Computed values

compound	space group	case	method	result
CrLiS2	P-3m1	for T = 300 K	r2SCAN meta-GGA	lattice component of thermal conductivity (κl) 10 W m⁻¹ K⁻¹; isotope-pure lattice thermal conductivity (LTC) 10 W m⁻¹ K⁻¹; phonon thermal conductivity for a grain size of 100 nm 7.5 W m⁻¹ K⁻¹; phonon thermal diffusivity Dph 4.3 mm²/s; constant-volume volumetric heat capacity ρc_v 2.31 MJ/(m³ K); heat-capacity-weighted mean anharmonic linewidth relative to frequency (%) 2.0
wurtzite-stannite ZnCu2SiS4	-	for T = 300 K	r2SCAN meta-GGA	a-axis lattice thermal conductivity 7.9 W m⁻¹ K⁻¹; κL,b 6.6 W m⁻¹ K⁻¹; lattice thermal conductivity along the c axis 8.6 W m⁻¹ K⁻¹
monoclinic Lu2O3	C2/m	at 600 K	r2SCAN meta-GGA	a-axis lattice thermal conductivity 2.4 W m⁻¹ K⁻¹; κL,b 3.1 W m⁻¹ K⁻¹; lattice thermal conductivity along the c axis 2.3 W m⁻¹ K⁻¹
BiBaSbO6	P-31c	for T = 300 K	r2SCAN meta-GGA	a-axis lattice thermal conductivity 5.8 W m⁻¹ K⁻¹; κL,b 5.8 W m⁻¹ K⁻¹; lattice thermal conductivity along the c axis 3.1 W m⁻¹ K⁻¹
SnSc2K2S6	C2/m	for T = 300 K	r²SCAN+rVV10	a-axis lattice thermal conductivity 3.3 W m⁻¹ K⁻¹; κL,b 3.0 W m⁻¹ K⁻¹; lattice thermal conductivity along the c axis 1.7 W m⁻¹ K⁻¹
AgPdRhO4	Imma	at 600 K	r2SCAN meta-GGA	lattice component of thermal conductivity (κl) 3.4 W m⁻¹ K⁻¹; isotope-pure lattice thermal conductivity (LTC) 3.4 W m⁻¹ K⁻¹; phonon thermal conductivity for a grain size of 100 nm 2.9 W m⁻¹ K⁻¹; phonon thermal diffusivity Dph 1.1 mm²/s; constant-volume volumetric heat capacity ρc_v 3.13 MJ/(m³ K); heat-capacity-weighted mean anharmonic linewidth relative to frequency (%) 3.1
GeSeS	Pmm2	for T = 600 K	r²SCAN+rVV10	a-axis lattice thermal conductivity 13 W m⁻¹ K⁻¹; κL,b 9.8 W m⁻¹ K⁻¹; lattice thermal conductivity along the c axis 0.51 W m⁻¹ K⁻¹
ZnCaPF	P4/nmm	for T = 300 K	r2SCAN meta-GGA	a-axis lattice thermal conductivity 5.9 W m⁻¹ K⁻¹; κL,b 5.9 W m⁻¹ K⁻¹; lattice thermal conductivity along the c axis 3.1 W m⁻¹ K⁻¹
TaCa5N5	Pbcm	for T = 300 K	r2SCAN meta-GGA	a-axis lattice thermal conductivity 3.7 W m⁻¹ K⁻¹; κL,b 3.5 W m⁻¹ K⁻¹; lattice thermal conductivity along the c axis 4.8 W m⁻¹ K⁻¹
huntite-type YGa3B4O12	R32	for T = 300 K	r2SCAN meta-GGA	lattice component of thermal conductivity (κl) 5.1 W m⁻¹ K⁻¹; isotope-pure lattice thermal conductivity (LTC) 5.2 W m⁻¹ K⁻¹; phonon thermal conductivity for a grain size of 100 nm 4.1 W m⁻¹ K⁻¹; phonon thermal diffusivity Dph 1.9 mm²/s; constant-volume volumetric heat capacity ρc_v 2.69 MJ/(m³ K); heat-capacity-weighted mean anharmonic linewidth relative to frequency (%) 1.9
monoclinic MoGd2O6	-	for T = 600 K	r2SCAN meta-GGA	a-axis lattice thermal conductivity 1.6 W m⁻¹ K⁻¹; κL,b 1.5 W m⁻¹ K⁻¹; lattice thermal conductivity along the c axis 1.9 W m⁻¹ K⁻¹
α-Rb2Te	-	for T = 300 K	r²SCAN+rVV10	lattice component of thermal conductivity (κl) 0.45 W m⁻¹ K⁻¹; isotope-pure lattice thermal conductivity (LTC) 0.45 W m⁻¹ K⁻¹; phonon thermal conductivity for a grain size of 100 nm 0.41 W m⁻¹ K⁻¹; phonon thermal diffusivity Dph 0.50 mm²/s; constant-volume volumetric heat capacity ρc_v 0.91 MJ/(m³ K); heat-capacity-weighted mean anharmonic linewidth relative to frequency (%) 5.5
Sr4AsPBr2	P2/m	at 300 K	r²SCAN+rVV10	a-axis lattice thermal conductivity 2.2 W m⁻¹ K⁻¹; κL,b 2.4 W m⁻¹ K⁻¹; lattice thermal conductivity along the c axis 1.5 W m⁻¹ K⁻¹
CrGeSbO6	P42nm	at 600 K	r²SCAN+U	a-axis lattice thermal conductivity 13 W m⁻¹ K⁻¹; κL,b 13 W m⁻¹ K⁻¹; lattice thermal conductivity along the c axis 17 W m⁻¹ K⁻¹
Dion–Jacobson Nb2BiCsO7	-	for T = 300 K	r2SCAN meta-GGA	lattice component of thermal conductivity (κl) 1.9 W m⁻¹ K⁻¹; isotope-pure lattice thermal conductivity (LTC) 1.9 W m⁻¹ K⁻¹; phonon thermal conductivity for a grain size of 100 nm 1.5 W m⁻¹ K⁻¹; phonon thermal diffusivity Dph 0.88 mm²/s; constant-volume volumetric heat capacity ρc_v 2.12 MJ/(m³ K); heat-capacity-weighted mean anharmonic linewidth relative to frequency (%) 4.2
Cr3CuO8	C2/m	for T = 600 K	r²SCAN+U	lattice component of thermal conductivity (κl) 2.0 W m⁻¹ K⁻¹; isotope-pure lattice thermal conductivity (LTC) 2.0 W m⁻¹ K⁻¹; phonon thermal conductivity for a grain size of 100 nm 1.9 W m⁻¹ K⁻¹; phonon thermal diffusivity Dph 0.63 mm²/s; constant-volume volumetric heat capacity ρc_v 3.20 MJ/(m³ K); heat-capacity-weighted mean anharmonic linewidth relative to frequency (%) 6.0
Rb2PtC2	P-3m1	at 600 K	r2SCAN meta-GGA	a-axis lattice thermal conductivity 0.67 W m⁻¹ K⁻¹; κL,b 0.67 W m⁻¹ K⁻¹; lattice thermal conductivity along the c axis 7.4 W m⁻¹ K⁻¹
orthorhombic NiLi2O2	-	for T = 600 K	r²SCAN+U	a-axis lattice thermal conductivity 27 W m⁻¹ K⁻¹; κL,b 7.1 W m⁻¹ K⁻¹; lattice thermal conductivity along the c axis 9.3 W m⁻¹ K⁻¹
In3AlSb4	I-42m	at 600 K	r²SCAN+rVV10	lattice component of thermal conductivity (κl) 4.7 W m⁻¹ K⁻¹; isotope-pure lattice thermal conductivity (LTC) 4.8 W m⁻¹ K⁻¹; phonon thermal conductivity for a grain size of 100 nm 2.2 W m⁻¹ K⁻¹; phonon thermal diffusivity Dph 3.9 mm²/s; constant-volume volumetric heat capacity ρc_v 1.23 MJ/(m³ K); heat-capacity-weighted mean anharmonic linewidth relative to frequency (%) 2.1
CoVAs	Pnma	for T = 300 K	r2SCAN meta-GGA	a-axis lattice thermal conductivity 15 W m⁻¹ K⁻¹; κL,b 16 W m⁻¹ K⁻¹; lattice thermal conductivity along the c axis 16 W m⁻¹ K⁻¹
HoBi2O4I	P4/mmm	at 300 K	r2SCAN meta-GGA	lattice component of thermal conductivity (κl) 5.6 W m⁻¹ K⁻¹; isotope-pure lattice thermal conductivity (LTC) 5.6 W m⁻¹ K⁻¹; phonon thermal conductivity for a grain size of 100 nm 4.2 W m⁻¹ K⁻¹; phonon thermal diffusivity Dph 2.9 mm²/s; constant-volume volumetric heat capacity ρc_v 1.95 MJ/(m³ K); heat-capacity-weighted mean anharmonic linewidth relative to frequency (%) 3.1
LiBC	P6_3/mmc	for T = 300 K	r2SCAN meta-GGA	a-axis lattice thermal conductivity 130 W m⁻¹ K⁻¹; κL,b 130 W m⁻¹ K⁻¹; lattice thermal conductivity along the c axis 27 W m⁻¹ K⁻¹
AgLaO2	P6_3/mmc	for T = 300 K	r2SCAN meta-GGA	a-axis lattice thermal conductivity 9.4 W m⁻¹ K⁻¹; κL,b 9.4 W m⁻¹ K⁻¹; lattice thermal conductivity along the c axis 13 W m⁻¹ K⁻¹
monoclinic GeP	C2/m	for T = 600 K	r²SCAN+rVV10	lattice component of thermal conductivity (κl) 11 W m⁻¹ K⁻¹; isotope-pure lattice thermal conductivity (LTC) 12 W m⁻¹ K⁻¹; phonon thermal conductivity for a grain size of 100 nm 6.7 W m⁻¹ K⁻¹; phonon thermal diffusivity Dph 5.9 mm²/s; constant-volume volumetric heat capacity ρc_v 1.87 MJ/(m³ K); heat-capacity-weighted mean anharmonic linewidth relative to frequency (%) 0.83